formula, symmetry, theory, remark, energy of mixing from TiNi2 and ZrNi2 in the I4/mmm structure [meV/atom]
ZrTi3Ni8, Immm, PET-OMat-S (machine-learned potential), doubtful: the cell and its end members may not have kept one structure, 11.67